a-InGaZnO (In:Ga:Zn = 3:1:2), O atom (neighbours Zn at 1.95 Å (which has 4 O), Ga at 1.96 Å (5 O), Zn at 1.97 Å (4 O), Zn at 2.07 Å (4 O)), quenched, defect-free, sample ID 7, 1 eV broadening applied, energy calibrant: measured ZnO peak by LAK with a full core hole on r²SCAN geometries (remark: not checked against measurements; a learned potential made the glass) => X-ray absorption cross-section σ at O K-edge peak 1 of 4 1.23 Mb, O K-edge XANES peak height (absolute cross section, 2nd of 4 peaks) 0.76 Mb, oxygen K-edge X-ray absorption cross section at peak 3 of 4 0.50 Mb, σ_abs at the 4th of 4 O K-edge maxima 0.41 Mb
intermediate 3 for the H₃PO₄-mediated scission of the Si–O bond in Si(OSiH₃)F₂–OSiH₃ (model cluster for SiO₂) in water, 3 further explicit waters, etchant at 1 mol/L, associative path; at this point: adduct by B3LYP-D4/C-PCM => silicon–oxygen separation along the bond to the leaving group 1.888 Å
clean Rh(111), ordered monolayer of the phosphonic acid C8H19O3P (R-PO(OH)2 → RPO3H* + ½ H2, R = octyl) by r²SCAN+rVV10 on rev-vdW-DF2 geometries (remark: not checked against measurements; a small difference, which magnifies errors) => reaction energy per additional molecule as coverage goes from 3.22 to 4.02 nm⁻² (negative if favourable) -2.5 eV, reaction energy per additional molecule as coverage goes from 4.02 to 4.60 nm⁻² (negative if favourable) -2.0 eV
copper dialuminide [I4/mcm, #140], vanadium diffusing by the vacancy mechanism, Al-substitutional, in a pair with V_Al, rich limits at Δμi = 0 or zero vacancy formation energy, whichever is reached first, without other compounds by PBEsol on r²SCAN geometries (remark: the same calculation in r2SCAN missed its lab check; an upper bound; diffusion in real samples may be far faster) => activation energy of diffusion with equilibrium vacancies, Cu-rich 1.93 eV, activation energy of diffusion with equilibrium vacancies, Al-rich 2.19 eV
aqueous peracetic acid with HF oxidizing the Ge-Ge bond of the germanium model cluster Ge(OH)₃-GeH₃, microsolvated by 3 additional waters, 1 M etchant with its components preassociated, oxidation via a stepwise route by ωB97M-V/C-PCM//B3LYP-D4 (remark: this method missed its lab check) => Gibbs energy change ΔG for forming the prereaction complex from the separated reactants at 25 °C 13.4 kJ/mol, first transition-state free energy referenced to the reactants at infinite separation (germanium–fluorine bond formation, 25 °C) 56.5 kJ/mol, Gibbs energy change from the separated reactants to the first intermediate (adduct) at 25 °C 4.7 kJ/mol, ΔG(separated reactants → TS2) at 25 °C with 3 H transfers in TS2 73.4 kJ/mol, ΔG of the second intermediate vs. separated reactants (adduct, 25 °C) 66.0 kJ/mol, ΔG‡ for Ge-O bond formation via TS3 measured from the separated reactants at 25 °C 75.2 kJ/mol
one boron atom introduced into the amorphous Ti₄₂Si₈N₅₀ structure, mean value for the set of cells by r²SCAN on a learned potential's geometries (remark: a learned potential made the glass; too high, as those sites weren't relaxed in DFT) => median site energy of the other sites relative to the most stable site 2.83 eV
bare (101) surface of anatase TiO₂, S atom (bonded to 2 C, and to Ti of the surface) of intact adsorbed thiophene, adsorbed at an areal density of 0.86/nm² by HSE06 ΔSCF on r²SCAN+rVV10 geometries (remark: not checked against measurements) => core-level S 2p3/2 binding-energy shift (relative to S bonded to 2 C in gaseous thiophene) -0.31 eV
ordered Hf₀.₅Zr₀.₅O₂ [Pc, #7], Sb_Hf defect, total magnetic moment 1 μB for q = -2 and 0 μB for q = -3, metastable configuration at q = -3 by HISS (remark: one charge is never the lowest (negative U); the same atoms are lower as another defect) => mass-weighted displacement ΔQ between charge states -2 and -3 6.15 amu^½ Å, maximum atomic displacement between charge states -2 and -3 0.47 Å
trivanadium silicide [Pm-3n, #223], randomly distributed V vacancies, 6.2 per 100 lattice sites, i.e. 8% of the V sublattice, ferromagnetic initialization by r²SCAN on PBEsol geometries (remark: this functional tends to overestimate metals' moments) => N(EF) 0.98 states/(eV atom)
near-interface Si dangling bond backed by three Si, HfSiO₄ on Si(001), 0.5 Å into the Si from interface 2, the lower (001) face of Si against HfSiO4, total charge 0, reaction: Si• + HCl → Si-Cl + H by r²SCAN + transition-state theory with a kT/h prefactor (remark: one path at one site in one model; a route with other bond changes is lower; the released atom ends up bonded, not free; not checked against measurements) => log10 of the forward rate constant (s⁻¹) from the ZPE-corrected barrier at 125 °C 7.8, log10 of the forward rate constant (s⁻¹) from the ZPE-corrected barrier at 400 °C 10.1, base-10 logarithm of the reverse rate constant (s⁻¹) including zero-point energy at 125 °C -8.8, base-10 logarithm of the reverse rate constant (s⁻¹) including zero-point energy at 400 °C 0.3
α-aluminum oxide [R-3c, #167], (C_O–Si_Al) defect complex, charge 0, spin 1/2, about C1 symmetry, nucleus: Si with 5 O at 1.79 to 1.99 Å and 1 C at 1.80 Å, part of the defect, 1.8 Å from the atom with the most spin by DD-PBE0 on HSE06 geometries (remark: the isotropic part lacks core polarization) => isotropic hyperfine constant a(²⁹Si) 45.9 MHz, anisotropic part b of the silicon-29 hyperfine interaction (where A∥ = a + 2b) -1.94 MHz
bare Ge(100), with buckled dimers (p(2×2)), C atom (bonded to 3 H and Al, and to Ge of the surface) of intact adsorbed AlMe3, coverage 0.78 per nm² by r²SCAN+rVV10 (remark: at best metastable, as a reacted form is lower) => smallest bond length d(C–H) 1.09 Å, max. C-H bond distance 1.10 Å, interatomic distance between bonded C and Al atoms 2.29 Å, C–Ge(surf) bond length 2.12 Å, height along the surface normal, measured from the adsorbate-free slab's topmost heavy atom 1.5 Å
cyclo[CH₂CH₂CHCHCH] adsorbed on the mixed Al/Cu termination of η2-CuAl(001), axes labelled b < c < a by r²SCAN+rVV10//rev-vdW-DF2 (remark: the same calculation in rev-vdW-DF2 missed its lab check) => formation energy w.r.t. CH₄(g) + H₂(g) 4.73 eV
one O atom on free-standing monolayer h-BN with a four-atom hole (one N and its three neighbours) whose 6 rim atoms are replaced by O by r²SCAN+rVV10 (remark: barely checked against measurements) => binding energy at the most stable site (relative to the free atom, positive if bound) 1.92 eV, E(adsorbed) − E(sheet) − ½E(O₂), deepest site 0.88 eV, deepest-site energy with respect to the adsorbed atom on the undefected layer -0.38 eV
interstitially incorporated Co in amorphous Hf₂Si₂O₅N₂, charge state 0, averaged over the lowest-energy site in each cell by r2SCAN meta-GGA (remark: this method missed its lab check; a learned potential made the glass) => NN distance around Co 1.93 Å
coherently strained Al₀.₂₅Ga₀.₇₅N on GaN(0001), Al atom (bonded to 3 N at 1.85 Å; 2.1 Å from the defect's centre; 1.4 Å into the Al0.25Ga0.75N from the interface at the Ga face (0001) of GaN) at an N vacancy (charge +1; 3.5 Å into the Al0.25Ga0.75N from the interface at the Ga face (0001) of GaN) in a stack by PBEsol ΔSCF on HSE06 geometries (remark: atoms' shifts narrowly missed their lab check; one small model of the interface; the alloy is an ordered stand-in; the frozen core made Al's shifts 12% off in test molecules) => Al 2p core-level shift (CLS) from the mean binding energy inside the Al₀.₂₅Ga₀.₇₅N in the absence of the defect 0.81 eV, Al 2p initial-state shift with respect to the average binding energy in the interior of the Al₀.₂₅Ga₀.₇₅N without the defect 1.15 eV, final-state contribution to the Al 2p binding-energy shift relative to the mean line inside defect-free Al₀.₂₅Ga₀.₇₅N -0.34 eV
a-GaZnO (Ga:Zn = 5:1), Ga atom (bonded to 5 O; 3.92 Å from the defect) at an O vacancy (charge +2; the missing O was bonded to 2 Ga and 1 Zn; nearest metals Ga at 2.1 Å, Ga at 2.5 Å, Zn at 2.6 Å, Ga at 2.9 Å and Ga at 3.3 Å) by HSE06 on r²SCAN geometries (remark: such values missed their lab check; a learned potential made the glass; includes a lasting rearrangement of the glass; the sign means little, as η is near 1) => nuclear quadrupole coupling constant C_Q of ⁷¹Ga 8.1 MHz
bare AlN(10-10), surface Al atom (bonded to 3 N, and to F of the adsorbate; 0.1 Å above the adsorbate-free surface's top heavy atom) beside reacted hexafluoroacetylacetone (enol) (split into C5H2F5O2 (on Al and N) and F (on Al)), coverage 1.08 per nm² by HSE06 ΔSCF on r²SCAN+rVV10 geometries (remark: its lab check passed, but had no case like this; its calibration, in a metal, may not carry over; other products may be lower) => EB(Al 2p3/2) (adsorbate-free surface E_vac = 0, calibrated to one experimental line) 77.35 eV
orthorhombic Sb2Se3 [Pnma], Pb on Sb's site, on the 4c site with 6 Se neighbours at a mean 2.95 Å by HSE06 hybrid DFT (remark: not checked against measurements) => highest stable charge state 1 e, lowest stable defect charge state -1 e
aluminum [Fm-3m, #225], Ta randomly substituted for Al, N_defects/N_sites = 5.8/100 by DFT (PBEsol) => N(EF) 0.41 states/(eV atom)
hexagonal gallium nitride, (Mn_Ga–Hᵢ) defect complex, charge 0, spin 5/2, about C3v symmetry, nucleus: Ga with 4 N at 1.90 to 1.96 Å, 3.28 Å from the atom with the most spin, mean of 6 alike by HSE06 hybrid DFT => nuclear quadrupole coupling constant (NQCC) of gallium-69 -10.1 MHz, ηQ 0.50, local spin population from Voronoi analysis 0.010 electrons, net s-electron spin within the atom's projector augmented-wave sphere 0.004 electrons, p-orbital spin population in the atom's PAW sphere 0.004 electrons, integrated d spin density inside the atomic PAW sphere 0.003 electrons
hydroxylated m-HfO₂(-111) surface (OH coverage: 2.3 nm⁻² terminal, 2.3 nm⁻² bridging), band of the Hf-O stretch of O bonded to Hf and Mo (mixed with the skeletal bend at Mo bonded to five O; the lower in wavenumber of 2 such; 3 modes per cell) at the reacting site after the step O-MoO2Cl* + H2O → O-MoO2(OH)* + HCl (earlier: MoO2Cl2 binds at O-H and loses Cl as HCl), cell area 1.3 nm² by r²SCAN+rVV10 (remark: such values missed their lab check in r2SCAN+rVV10; the product may have lower forms; less sure, as it couples to atoms that were held) => harmonic wave number of the lowest-energy mode in the band 345 cm⁻¹, ν̃_harm of the band's highest-wavenumber component 392 cm⁻¹
BCl₃ at the H-terminated 4H-SiC(000-1) surface, one H atom per topmost C, 1.02 intact molecules per nm² by r²SCAN+rVV10 => E_def,surf 0.00 eV, molecular deformation energy on adsorption 0.00 eV, interaction energy between the distorted adsorbate and distorted surface -0.32 eV, nonlocal dispersion contribution to the adsorption energy -0.25 eV, adsorption ΔZPE 0.01 eV, highest normal-mode wavenumber of the adsorbate in the harmonic approximation 945 cm⁻¹
gas-phase reaction SiHCl₃ + PH₃ → PH₂SiHCl₂ + HCl by r²SCAN-D4//ωB97X-D3(BJ) => ΔHr(T = 298 K) 70.8 kJ/mol
a-InGaZnO (In:Ga:Zn = 1:4:1), Ga atom (bonded to 4 O; 3.81 Å from the defect) at an O vacancy (charge +2; the missing O was bonded to 3 Ga; nearest metals Ga at 1.7 Å, Ga at 2.3 Å, Ga at 2.3 Å, Ga at 3.4 Å and Ga at 3.6 Å) by HSE06 on r²SCAN geometries (remark: such values missed their lab check; a learned potential made the glass; the sign means little, as η is near 1) => nuclear quadrupole coupling constant C_Q of ⁷¹Ga 15.8 MHz
niobium arsenide [I4₁md, #109], free-standing (112) nanofilm (thickness 1.13 nm), asymmetric slab of 10 atomic layers, ordered F adlayer of 3.2 atoms/nm² on the Nb-terminated top surface, T = 300 K, transport along [1-10] by PBEsol on rescaled r²SCAN geometries (remark: not checked against measurements; functionals differ widely on its moments) => ballistic conductance divided by width (Gb/W) 3.08 G₀/nm, ballistic conductance per unit cross-sectional area 0.213 ×10¹⁵ S/m², bulk-normalized ballistic conductance per area 3.46, conductivity relative to bulk at the same constant relaxation time 1.35, ballistic conductance relative to the clean film along the same crystal direction 0.866
ZrO₂(-111) (monoclinic, clean surface), C atom (bonded to 3 H and C; one of 2 alike) of intact adsorbed iPrOH, adsorbed at an areal density of 0.75/nm² by PBEsol ΔSCF on r²SCAN+rVV10 geometries (remark: not checked against measurements) => C 1s chemical shift with respect to C bonded to 3 H and C in isopropyl alcohol vapor, averaged over 2 atoms -0.42 eV
InGaZnO₄ in the amorphous state, O atom (bonded to 2 In and 1 Ga; 3.26 Å from the defect) at an O vacancy holding one H (charge -1; as H on metal; the missing O was bonded to 1 In, 1 Ga and 1 Zn; nearest metals Ga at 1.7 Å, Zn at 1.7 Å, In at 2.4 Å, Ga at 2.6 Å and In at 2.9 Å) by HSE06 on r²SCAN geometries (remark: such values missed their lab check; a learned potential made the glass; it may ionize in a larger cell; metals trap two of the electrons, and in HSE06 such forms are almost never as stable as charge +1) => oxygen-17 quadrupolar coupling C_Q 5.69 MHz
rutile TiO2 with 1 Gd for Ti and 1 Ta for Ti in 16 formula units, lowest arrangement found, stress-free, space group Cm, the ideal rutile cell's axes a ≤ b by DFT-LDA (remark: not checked against measurements; the rutile cell can't hold a distortion that may lower it; functionals disagree on how polar it is; undoped rutile TiO2 comes out much too soft; includes local shifts around the defects) => mean polar displacement Δ_Ti along a 0.003 Å, mean polar off-centring of titanium along the b axis 0.003 Å, mean polar displacement Δ_Ti along c 0.018 Å
β-Si3N4(0001) with 6.0 OH and 6.0 NH per nm², etch step (*N)Si(OH)3 + H2O(g) → *NH + Si(OH)4(g) (H2O breaking the last Si-N back bond; once the site has reacted with 2 H2O), 1.50 nm² cell by HSE06-D3(BJ)//r²SCAN+rVV10 (remark: one edge is a state of the slab's back; the reference surface relaxed to a lower form; the surface is metastable, as it has a lower form) => lowest unoccupied eigenvalue of the reacted slab, referenced to the vacuum level, with no gas-phase products present -2.05 eV
a-InGaZnO (In:Ga:Zn = 2:1:3), H atom (neighbours In at 1.90 Å (which has 5 O), In at 1.93 Å (5 O); nearest O at 2.66 and 2.70 Å) at an O vacancy holding two H (charge 0; as two H on metals; the missing O was bonded to 2 In and 2 Zn; nearest metals In at 2.2 Å, In at 2.2 Å, Zn at 2.4 Å, Zn at 3.1 Å and Zn at 3.1 Å) by LAK on r²SCAN geometries (remark: such values missed their lab check, which had only other elements; a learned potential made the glass) => quadrupolar coupling C_Q(²H) 0.039 MHz, asymmetry parameter η of the electric field gradient tensor 0.74
rutile germania [P4₂/mnm, #136], (As_Ge–Sb_Ge) defect complex, most favourable atomic arrangement for each defect charge by DD-r²SCAN (remark: the pair may not be bound; its two charges lie on unlike sites or axes; not checked against measurements) => E(+2/0) - E_VBM 4.16 eV, pressure coefficient of ε(+2/0) − EV 34 meV/GPa, d[EC − ε(+2/0)]/dP 19 meV/GPa